First-principles data

Q: What does rev-vdW-DF2 on r2SCAN+rVV10 geometries give for one CO molecule in amorphous SiN:H containing 20 at.% hydrogen (modeled as Si44N62H26) (remark: not checked against measurements; the glass is a bond-switching model; for the intact gas, which may also react with the glass; in some cells what the saddle joins is unconfirmed, or the gas reacts beyond the saddle)?
A: The permeation energy barrier ΔE_perm (top of the easiest pathway through the glass, with the free gas as zero), median value for 5 cells is 2.52 eV and the median percolation barrier for diffusion through 5 glass cells, each measured from its deepest site is 2.10 eV.

Q: What does r2SCAN on r2SCAN+rVV10 geometries give for one Kr atom in amorphous SiO2 of low density (at one cell's bottleneck, in a ring of 9 Si and 9 O atoms, centred 2.58 Å from the nearest atom of the undisturbed glass, closest contact Kr to O 2.88 Å) (remark: not checked against measurements; the glass is a bond-switching model)?
A: The Ea for permeation (highest transition state on the easiest route through the glass vs. the free gas) is 0.41 eV and the percolation barrier for diffusion through the glass, measured from the deepest site is 0.50 eV.

Q: What does rev-vdW-DF2 on r2SCAN+rVV10 geometries give for one N2 molecule in H-containing amorphous SiOCN (11 at.% H, simulated as Si40O40N18C10H14) (at one cell's bottleneck, in a ring of 11 Si, 2 C, 2 N and 7 O atoms, centred 2.24 Å from the nearest atom of the undisturbed glass, closest contact N to H 2.41 Å) (remark: not checked against measurements; the glass is a bond-switching model; for the intact gas, which may also react with the glass)?
A: The Ea for permeation (highest transition state on the easiest route through the glass vs. the free gas) is 0.31 eV and the percolation barrier for diffusion through the glass, measured from the deepest site is 0.59 eV.

Q: What does rev-vdW-DF2 on r2SCAN+rVV10 geometries give for one NH3 molecule in hydrogenated a-SiC containing 42 atom % H (Si40C44H60 supercell) (at the migration bottleneck of one glass model, centred 1.47 Å from the nearest atom before gas insertion, tightest contact 1.69 Å from guest H to host H) (remark: not checked against measurements; the glass is a bond-switching model; a lower path may be missing)?
A: The Ea for permeation (highest transition state on the easiest route through the glass vs. the free gas) is 1.01 eV and the percolation barrier for diffusion through the glass, measured from the deepest site is 1.24 eV.

Q: What does PBE0-D3(BJ) on r2SCAN+rVV10 geometries give for one H2O molecule in amorphous Si2N2O (at one cell's bottleneck, centred 1.94 Å from the nearest atom of the undisturbed glass, closest contact H to O 1.62 Å) (remark: not checked against measurements; a learned potential made the glass; for the intact gas, which may also react with the glass; the gas reacts beyond the saddle)?
A: The Ea for permeation (highest transition state on the easiest route through the glass vs. the free gas) is 2.31 eV and the percolation barrier for diffusion through the glass, measured from the deepest site is 2.99 eV.

Q: What does r2SCAN+rVV10 give for one N2 molecule in organosilicate glass (SiCOH) with two methyl groups to three Si (modelled as Si27C18O45H54) (at one cell's bottleneck, centred 2 Å from the nearest atom of the undisturbed glass, closest contact N to H 2.61 Å) (remark: not checked against measurements; the glass is a bond-switching model; the top is approximate, as no saddle converged)?
A: The Ea for permeation (highest transition state on the easiest route through the glass vs. the free gas) is 0.03 eV, the percolation barrier for diffusion through the glass, measured from the deepest site is 0.30 eV and the zero-point energy (ZPE) correction to the energy barrier for permeation is 0.03 eV.

Task: estimate the rev-vdW-DF2 on r2SCAN+rVV10 geometries result for one HCl molecule in hydrogenated a-C containing 36 atom % H (C96H54 supercell) (bottleneck of one simulation cell, 24-membered C ring, centred 1.65 Å from the closest atom of the pristine glass, closest contact H···C 1.62 Å) (remark: not checked against measurements; the glass is a bond-switching model; for the intact gas, which may also react with the glass; a lower path may be missing).
Answer: Ea for permeation (highest transition state on the easiest route through the glass vs. the free gas) 1.79 eV and percolation barrier for diffusion through the glass, measured from the deepest site 2.38 eV

Q: What does PBE0-D3(BJ) on r2SCAN+rVV10 geometries give for one N2 molecule in a-Al2O3 (diffusion bottleneck in one simulation cell, ring of 5 Al + 5 O, center 1.66 Å from the nearest unperturbed host atom, closest contact d(N–Al) = 2.02 Å) (remark: not checked against measurements; a learned potential made the glass; bonds of the glass change; for the intact gas, which may also react with the glass; the gas is partly an ion, which semilocal DFT favours; a lower path may be missing)?
A: The Ea for permeation (highest transition state on the easiest route through the glass vs. the free gas) is 5.23 eV and the percolation barrier for diffusion through the glass, measured from the deepest site is 4.42 eV.